{"compound": "Ca3CuAu3", "space_group": "C2/m", "method": "DFT-r2SCAN", "DOS at EF with SOC [per eV per atom]": 0.50}
{"compound": "C9H21P", "space_group": "P-1", "method": "r2SCAN+rVV10", "V/N [A^3/atom]": 8.0}